self-diffusion along the Σ9 (114)[1-10] symmetric tilt GB in fcc Al was studied in RPBE (remark: the same calculation in r2SCAN missed its lab check), where its energy required to form an Al vacancy equals 0.51 eV and its Al self-interstitial formation energy equals 0.47 eV.